Computed values

[HSE] TiZnGa (space group #187): density of states within about 0.2 eV of the Fermi energy = 0.292 states/eV per atom, avg. Fermi velocity v_F = 4.814 10⁵ m/s